Calculated properties

Q: What does r²SCAN molecular dynamics give for the recoil ejection of F from the surface of rearranged form of fluorinated wurtzite ZnO(10-10), with F (kick along the outward normal to the F atom, which has 2 F-Zn bonds to the surface and is outermost, 1.34 nm² cell at 0 K, one trajectory after a recoil of 6.042 eV)?
A: The magnetic moment within the F's atomic spheres (at 7.07 fs) is 0.00 μB, the magnetic moment within the F's atomic spheres (at 15.2 fs) is 0.00 μB, the magnetic moment within the F's atomic spheres (at 23.36 fs) is 0.00 μB, the magnetic moment within the F's atomic spheres (at 35.31 fs) is 0.32 μB and the magnetic moment within the F's atomic spheres (at 49.54 fs) is 0.45 μB.

Q: What does r²SCAN molecular dynamics give for the recoil ejection of F from the surface of reconstructed a-Al2O3 surface with F (single recoil event of 8.471 eV, outermost F knocked outward at 0° to the surface normal, 1 F-Al bond to the substrate, 1.11 nm² supercell at 0 K) (remark: a learned potential made the glass)?
A: The magnetic moment within the F's atomic spheres (at 6 fs) is 0.00 μB, the magnetic moment within the F's atomic spheres (at 12.91 fs) is 0.00 μB, the magnetic moment within the F's atomic spheres (at 19.71 fs) is 0.00 μB, the magnetic moment within the F's atomic spheres (at 29.48 fs) is 0.34 μB, the magnetic moment within the F's atomic spheres (at 41.2 fs) is 0.47 μB and the magnetic moment within the F's atomic spheres (at 54.76 fs) is 0.53 μB.

Task: estimate the r²SCAN molecular dynamics result for the recoil ejection of F from the surface of (001)-oriented fluorinated monoclinic HfO2 with 7.6 bridging F per nm², then modified by 5.7 exchanges per nm² of O for 2 F (PKA: F with 3 F–Hf bonds to the surface, depth from topmost atom: 2.37 Å, E_PKA = 16.62 eV, direction: outward normal, cell: 1.06 nm², temperature: 0 K, one trajectory).
Answer: magnetic moment within the F's atomic spheres (at 44.93 fs) 0.36 μB, magnetic moment within the F's atomic spheres (at 55.16 fs) 0.42 μB and magnetic moment within the F's atomic spheres (at 67.64 fs) 0.43 μB